| compound | space group | system | theory | remark | result |
|---|---|---|---|---|---|
| Sr2Rh | Fm-3m | r2SCAN structure | LAK | the lattice has imaginary phonons at 295 K in one or more functionals | ballistic-limit conductance per cross-sectional area, current crossing the (001) plane 0.416 ×10¹⁵ S/m²; ballistic-limit conductance per cross-sectional area, current crossing the (110) plane 0.450 ×10¹⁵ S/m²; ballistic-limit conductance per cross-sectional area, current crossing the (111) plane 0.470 ×10¹⁵ S/m² |
| CsCl-type RuSi | Pm-3m | r2SCAN structure | r²SCAN | - | ballistic-limit conductance per cross-sectional area, current crossing the (001) plane 0.428 ×10¹⁵ S/m²; ballistic-limit conductance per cross-sectional area, current crossing the (110) plane 0.424 ×10¹⁵ S/m²; ballistic-limit conductance per cross-sectional area, current crossing the (111) plane 0.428 ×10¹⁵ S/m² |
| rock salt CHf | - | crystal structure from r2SCAN | HSE | - | ballistic-limit conductance per cross-sectional area, current crossing the (001) plane 0.239 ×10¹⁵ S/m²; ballistic-limit conductance per cross-sectional area, current crossing the (110) plane 0.254 ×10¹⁵ S/m²; ballistic-limit conductance per cross-sectional area, current crossing the (111) plane 0.267 ×10¹⁵ S/m² |
| tetragonal Ag5RbSe3 | P4/nbm, No. 125 | crystal structure from r2SCAN | r²SCAN | its Fermi surface is small, so slight doping could change this greatly | ballistic-limit conductance per cross-sectional area, current crossing the (001) plane 0.0113 ×10¹⁵ S/m²; ballistic-limit conductance per cross-sectional area, current crossing the (100) plane 0.0186 ×10¹⁵ S/m²; ballistic-limit conductance per cross-sectional area, current crossing the (110) plane 0.0182 ×10¹⁵ S/m²; ballistic-limit conductance per cross-sectional area, current crossing the (101) plane 0.0175 ×10¹⁵ S/m²; ballistic-limit conductance per cross-sectional area, current crossing the (111) plane 0.0176 ×10¹⁵ S/m² |
| D024 Pd3Ti | - | crystal structure from r2SCAN | HSE | - | ballistic-limit conductance per cross-sectional area, current crossing the (0001) plane 0.260 ×10¹⁵ S/m²; ballistic-limit conductance per cross-sectional area, current crossing the (10-10) plane 0.167 ×10¹⁵ S/m²; ballistic-limit conductance per cross-sectional area, current crossing the (11-20) plane 0.171 ×10¹⁵ S/m²; ballistic-limit conductance per cross-sectional area, current crossing the (10-11) plane 0.190 ×10¹⁵ S/m² |
| hexagonal Si2V | - | crystal structure from r2SCAN | LAK | - | ballistic-limit conductance per cross-sectional area, current crossing the (0001) plane 0.392 ×10¹⁵ S/m²; ballistic-limit conductance per cross-sectional area, current crossing the (10-10) plane 0.395 ×10¹⁵ S/m²; ballistic-limit conductance per cross-sectional area, current crossing the (11-20) plane 0.399 ×10¹⁵ S/m²; ballistic-limit conductance per cross-sectional area, current crossing the (10-11) plane 0.427 ×10¹⁵ S/m² |
| TaSn2 | Fddd | r2SCAN structure, axes a < b < c | r²SCAN | - | ballistic-limit conductance per cross-sectional area, current crossing the (001) plane 0.335 ×10¹⁵ S/m²; ballistic-limit conductance per cross-sectional area, current crossing the (100) plane 0.402 ×10¹⁵ S/m²; ballistic-limit conductance per cross-sectional area, current crossing the (010) plane 0.448 ×10¹⁵ S/m²; ballistic-limit conductance per cross-sectional area, current crossing the (110) plane 0.420 ×10¹⁵ S/m²; ballistic-limit conductance per cross-sectional area, current crossing the (101) plane 0.395 ×10¹⁵ S/m²; ballistic-limit conductance per cross-sectional area, current crossing the (011) plane 0.442 ×10¹⁵ S/m² |
| tetragonal Ca5Pt3 | I4/mcm, No. 140 | crystal structure from r2SCAN | r²SCAN | - | ballistic-limit conductance per cross-sectional area, current crossing the (001) plane 0.255 ×10¹⁵ S/m²; ballistic-limit conductance per cross-sectional area, current crossing the (100) plane 0.203 ×10¹⁵ S/m²; ballistic-limit conductance per cross-sectional area, current crossing the (110) plane 0.203 ×10¹⁵ S/m²; ballistic-limit conductance per cross-sectional area, current crossing the (101) plane 0.241 ×10¹⁵ S/m²; ballistic-limit conductance per cross-sectional area, current crossing the (111) plane 0.231 ×10¹⁵ S/m² |